DFT results

At the transition-state theory on optB88-vdW//r2SCAN+rVV10 level, the reaction O-H* + HfCl4 → O-HfCl3* + HCl at a full inhibitor layer of bis(dimethylamino)dimethylsilane (bound by SiMe2(NMe2)2 + H* → SiC4H12N* + C2H7N; 2.0 per nm²) on amorphous MoO3 with 4.1 OH per nm² (a model of molybdenum's native oxide) (1.46 nm² cell, gas at 10 Pa) (remark: not checked against measurements; from a constrained structure, not a true saddle; one patch of a glass that a learned potential made; the products lie above the transition state; the top may be a constrained point on the way into the layer; with estimated vibrations) shows a log10 k_fwd (k_fwd in s⁻¹, adsorbed reactant) at 250 °C of 9.6 and a log10 γ (γ = reaction probability per collision) at 250 °C of 0.0.

According to transition-state theory on rev-vdW-DF2//r2SCAN+rVV10, the reaction Hf(NMe2)4 → C8H23HfN4* + H* (by C-H scission; Hf(NMe2)4 = tetrakis(dimethylamido)hafnium) at a full inhibitor layer of aniline (bound by aniline → C6H6N* + ½ H2; 3.3 per nm²) on clean (101̄0) facet of Ru (0.92 nm² cell, gas at 10 Pa) (remark: not checked against measurements; an unconfirmed saddle; crowded by its periodic images; its electronic state is in doubt; r2SCAN+rVV10's magnetism here may be an artefact; the inhibitors move aside, over an unknown barrier; with estimated vibrations) has a log10 k_fwd (k_fwd in s⁻¹, adsorbed reactant) at 250 °C of -9.0.

According to transition-state theory on optB88-vdW//r2SCAN+rVV10, the reaction [C4H9S]* + Hf(OiPr)4 → OiPr* + [C4H9S]Hf(OiPr)3 (Hf(OiPr)4 = tetraisopropoxohafnium) at a full inhibitor layer of butanethiol (bound by BuSH → C4H9S* + ½ H2; 6.1 per nm²), less one molecule per cell, on bare W(110) (1.48 nm² cell, gas at 10 Pa) (remark: not checked against measurements; from a constrained structure, not a true saddle; the reference layer relaxed to a lower form; with estimated vibrations) has a log10 k_fwd (k_fwd in s⁻¹, adsorbed reactant) at 250 °C of -52.5.

According to transition-state theory on rev-vdW-DF2//r2SCAN+rVV10, the reaction CCTBA → Co2(CO)6* + C6H10* (CCTBA = dicobalt hexacarbonyl tert-butylacetylene) at a full inhibitor layer of aniline (bound by aniline → C6H6N* + ½ H2; 4.5 per nm²), less one molecule per cell, on clean TiN (100) facet (1.78 nm² cell, gas at 10 Pa) (remark: not checked against measurements; from a constrained structure, not a true saddle; its electronic state is in doubt; the inhibitors move aside, over an unknown barrier; with estimated vibrations) has a log10 k_fwd (k_fwd in s⁻¹, adsorbed reactant) at 250 °C of -41.0.

According to transition-state theory on optB88-vdW//r2SCAN+rVV10, the reaction Si-H* + MoOCl4 → Si-Cl* + MoHOCl3 on Si(110) slab with one H adsorbed on each Si atom of the top layer (1.25 nm² cell, gas at 10 Pa) (remark: r2SCAN+rVV10 missed its lab check on sticking probabilities; an electron probably moves on adsorption; the path was followed in a higher electronic state; with estimated vibrations) has a log10 k_fwd (k_fwd in s⁻¹, adsorbed reactant) at 250 °C of -1.0.

At the transition-state theory on ωB97M-V//r2SCAN+rVV10 level, the reaction [C2H6N]* + Ru(tmm)(CO)3 → [C2H6N]Ru(tmm)(CO)2* + CO (Ru(tmm)(CO)3 = tricarbonyl(trimethylenemethane)ruthenium) at a full inhibitor layer of (dimethylamino)trimethylsilane (bound by SiMe3(NMe2) → SiC3H9* + C2H6N*; 0.7 per nm²) on SiO₂ (amorphous, dried, strained exposed Si, 1.4 free OH/nm²) (1.45 nm² cell, gas at 10 Pa) (remark: not checked against measurements; an unconfirmed saddle; one patch of a glass that a learned potential made; the slab has a lower form; with estimated vibrations) shows a log10 k_fwd (k_fwd in s⁻¹, adsorbed reactant) at 250 °C of -8.0.

At the transition-state theory on rev-vdW-DF2//r2SCAN+rVV10 level, the reaction MoCl5 → MoCl4* + Cl* at a full inhibitor layer of aniline (bound by aniline + OH* → C6H6N* + H2O; 4.6 per nm²) on OH-terminated monoclinic HfO₂(1̄11) (2.3 terminal and 2.3 bridging OH nm⁻²) (1.31 nm² cell, gas at 10 Pa) (remark: not checked against measurements; from a constrained structure, not a true saddle; with estimated vibrations) shows a log10 k_fwd (k_fwd in s⁻¹, adsorbed reactant) at 400 °C of -34.4.

At the transition-state theory on optB88-vdW//r2SCAN+rVV10 level, the reaction N-H* + Ru(tmm)(CO)3 → N-Ru(CO)3(tmm·H)* (Ru(tmm)(CO)3 = tricarbonyl(trimethylenemethane)ruthenium) on β-Si3N4(0001) with 6.0 Si-H and 6.0 NH per nm² (1.50 nm² cell, gas at 10 Pa) (remark: r2SCAN+rVV10 missed its lab check on sticking probabilities; with estimated vibrations) shows a log10 k_fwd (k_fwd in s⁻¹, adsorbed reactant) at 250 °C of -15.8.

At the transition-state theory on optB88-vdW//r2SCAN+rVV10 level, the reaction [C4H10O3P]* + Ru(tmm)(CO)3 → [C4H10O3P]Ru(tmm)(CO)2* + CO (Ru(tmm)(CO)3 = tricarbonyl(trimethylenemethane)ruthenium) at a full inhibitor layer of butylphosphonic acid (bound by BuPO3H2 → PC4H10O3* + ½ H2; 5.4 per nm²), less one molecule per cell, on bare Co(0001) (1.47 nm² cell, gas at 10 Pa) (remark: not checked against measurements; an unconfirmed saddle; the top may be a constrained point on the way into the layer; with estimated vibrations) shows a log10 k_fwd (k_fwd in s⁻¹, adsorbed reactant) at 250 °C of -22.3.

According to transition-state theory on HSE06-D3(BJ)//r2SCAN+rVV10, the reaction O-H* + Ru(EtCp)2 → O-Ru(EtCp)* + EtCpH (Ru(EtCp)2 = bis(ethylcyclopentadienyl)ruthenium) at a full inhibitor layer of butanethiol (bound by BuSH + OH* → C4H9S* + H2O; 5.8 per nm²), less one molecule per cell, on hydroxylated hexagonal La₂O₃(0001) (10.0 OH/nm²) (1.20 nm² cell, gas at 10 Pa) (remark: not checked against measurements; from a constrained structure, not a true saddle; the slab has a lower form; the surface has many forms, and lower ones may exist; with estimated vibrations) has a log10 k_fwd (k_fwd in s⁻¹, adsorbed reactant) at 250 °C of -55.3.

At the transition-state theory on rev-vdW-DF2//r2SCAN+rVV10 level, the reaction Ge-H* + Hf(NMe2)4 → Ge-NMe2* + HfH(NMe2)3 (Hf(NMe2)4 = tetrakis(dimethylamido)hafnium) on Ge(100) (2×1) reconstructed surface with every dimer atom capped by one H (1.28 nm² cell, gas at 10 Pa) (remark: this method missed its lab check on sticking probabilities; a lower path may exist; with estimated vibrations) shows a log10 k_fwd (k_fwd in s⁻¹, adsorbed reactant) at 250 °C of 2.8.

According to transition-state theory on ωB97M-V//r2SCAN+rVV10, the reaction GaCl3 → GaCl2* + Cl* at a full inhibitor layer of aniline (bound by aniline + OH* → C6H6N* + H2O; 4.5 per nm²) on amorphous Al₂O₃ surface bearing 7.2 OH groups per nm² (1.11 nm² cell, gas at 10 Pa) (remark: not checked against measurements; one patch of a glass that a learned potential made; the slab has a lower form; with estimated vibrations) has a log10 k_fwd (k_fwd in s⁻¹, adsorbed reactant) at 250 °C of 6.1.

According to transition-state theory on optB88-vdW//r2SCAN+rVV10, the reaction MoO2Cl2 → MoO2Cl2* (between the inhibitors) at a full inhibitor layer of 3-hexyne (bound by hexyne + H* → C6H11*; 2.8 per nm²), less one molecule per cell, on wz-CoO(0001) with 5.7 bridging OH nm⁻², as a model of the native oxide on cobalt (1.40 nm² cell, gas at 10 Pa) (remark: not checked against measurements; a lower path may exist; a surface atom is drawn up, over an unknown barrier; from a constrained structure, not a true saddle; the reference layer relaxed to a lower form; the top may be a constrained point on the way into the layer; this method nearly closes the oxide's gap; with estimated vibrations) has a log10 k_fwd (k_fwd in s⁻¹, adsorbed reactant) at 400 °C of -1.3.

According to transition-state theory on HSE06-D3(BJ)//r2SCAN+rVV10, the reaction Ru(dmpd)* + H2 → RuH* + Hdmpd on hydroxylated monoclinic ZrO2(-111), with 4.5 bridging OH per nm², carrying the product of O-H* + Ru(dmpd)2 → O-Ru(dmpd)* + Hdmpd (1.33 nm² cell, gas at 10 Pa) (remark: not checked against measurements; includes a rearrangement of the surface; the precursor's own reaction is doubtful; with estimated vibrations) has a log10 k_fwd (k_fwd in s⁻¹, adsorbed reactant) at 250 °C of 5.7.

At the transition-state theory on rev-vdW-DF2//r2SCAN+rVV10 level, the reaction Si(OH)(OtBu)3 → Si(OH)(OtBu)2* + OtBu* (Si(OH)(OtBu)3 = tris(tert-butoxy)(hydroxy)silane) at a full inhibitor layer of (dimethylamino)trimethylsilane (bound by SiMe3(NMe2) → SiC5H14N* + ½ H2; 2.0 per nm²) on clean (110) facet of Mo (1.54 nm² cell, gas at 10 Pa) (remark: not checked against measurements; a higher saddle may lie on the way; from a constrained structure, not a true saddle; the inhibitors move aside, over an unknown barrier; with estimated vibrations) shows a log10 k_fwd (k_fwd in s⁻¹, adsorbed reactant) at 250 °C of -22.2.

According to transition-state theory on rev-vdW-DF2//r2SCAN+rVV10, the reaction Ru(tmm)(CO)3 → Ru(tmm)(CO)2* + CO* (Ru(tmm)(CO)3 = tricarbonyl(trimethylenemethane)ruthenium) at a full inhibitor layer of benzenethiol (bound by PhSH → C6H5S* + ½ H2; 5.4 per nm²), less one molecule per cell, on clean (111) facet of Cu (1.48 nm² cell, gas at 10 Pa) (remark: not checked against measurements; a higher saddle may lie on the way; a lower path may exist; the inhibitors move aside, over an unknown barrier; with estimated vibrations) has a log10 k_fwd (k_fwd in s⁻¹, adsorbed reactant) at 250 °C of -25.5.